DFT results

1. β-Si3N4(0001) with 6.0 NH2 and 6.0 NH per nm², reaction N-H* + SiMe3(NMe2) → N-SiMe3* + HNMe2 (first ligand exchange), 1.50 nm² cell: RPBE//r2SCAN+rVV10 (remark: r2SCAN+rVV10 missed its lab check on barriers) activation energy from the adsorbed state 2.22 eV, transition-state energy relative to the separated reactants 2.48 eV, ΔE‡_rev (adsorbed products) 2.17 eV, overall kinetic barrier for reaction and desorption (largest cumulative climb between any state and a later one) 2.48 eV
2. amorphous InGaZnO_x (In/Ga/Zn molar ratio 1/3/2), O atom (bonded to 2 Ga and 1 Zn; to 3 Ga and 1 Zn without the defect; 3.50 Å from the defect) at interstitial H (charge -1; as a hydroxyl; nearest metals Ga at 2.4 Å, Zn at 2.7 Å, Ga at 2.9 Å, In at 3.1 Å and In at 3.2 Å): DFT (r2SCAN) (remark: not checked against measurements; a learned potential made the glass; metals trap two of the electrons, and in HSE06 such forms are almost never as stable as charge +1; includes a lasting rearrangement of the glass; without the cell's charged background, about 0.2 eV higher per unit of positive charge; with the core hole its sign may differ) initial-state contribution to the O 1s binding energy shift from the average over O atoms in the defect-free film -0.24 eV, initial-state O 1s core-level shift (CLS) from the same atom's binding energy in the pristine structure -0.97 eV
3. SiH4 adsorbed on α-quartz SiO2(10-10) with 7.6 vicinal silanols per nm², coverage 0.76 per nm², intact: r2SCAN+rVV10 net Bader charge of the adsorbate 0.01 e, adsorption-induced change in vacuum level, ΔE_vac -0.01 eV
4. gaseous MoO2Cl(NEt2), name: chloro(diethylamido)dioxomolybdenum: ωB97M-V//ωB97X-D3(BJ) N 2p weight in the hole orbital created by vertical ionization 56 %, C 2p weight in the hole orbital created by vertical ionization 12 %, O 2p weight in the hole orbital created by vertical ionization 11 %, Mo 4d weight in the hole orbital created by vertical ionization 7 %, Cl 3p weight in the hole orbital created by vertical ionization 6 %, H 1s weight in the hole orbital created by vertical ionization 6 %
5. the reaction CH2C(O)CHC(C)O* → CH2C(O)CHCO* + C* on Co(0001): r2SCAN+rVV10//rev-vdW-DF2 (remark: the same calculation in rev-vdW-DF2 missed its lab check; its magnetic state may differ from rev-vdW-DF2's) transition-state energy relative to the adsorbed reactant 1.36 eV
6. cubic BN (#216), titanium replacing boron at the intrinsic stacking fault on the (111) plane, charge +1: PBEsol on r2SCAN geometries (remark: not checked against measurements) dopant segregation energy at the site closest to the fault plane, taken from the side of the polar fault with the lower dopant energy, negative values meaning segregation is favored -0.423 eV
7. the gas-phase reaction Ga(NMe2)3 + H2S → Ga(NMe2)2(SH) + HNMe2: CCSD(T)//PBE0-D3(BJ) (remark: not checked against measurements; the reactants first form a complex; the barrier from the reactants' complex may be much higher) HTS − ΣH(separated reactants) at 298 K, one step -1.9 kJ/mol
8. 4H-SiC (#186), carbon–silicon divacancy (Vac_C–Vac_Si), on the quasi-cubic site of C and the quasi-cubic site of Si, net spin 1 μB at charge -1 and 0 μB at charge -2, in a metastable form at charge -2: DD-r2SCAN (remark: such values missed their lab check) Franck–Condon shift dFC in charge state -1, from the geometry of charge state -2 0.36 eV, dimensionless Huang–Rhys coupling constant S for the defect relaxing in charge state -1 from its charge -2 geometry 5.1, ħΩ (charge -1, -1/-2 configuration coordinate) 61 meV, Franck–Condon shift dFC in charge state -2, from the geometry of charge state -1 0.38 eV, dimensionless Huang–Rhys coupling constant S for the defect relaxing in charge state -2 from its charge -1 geometry 5.3, ħΩ (charge -2, -1/-2 configuration coordinate) 65 meV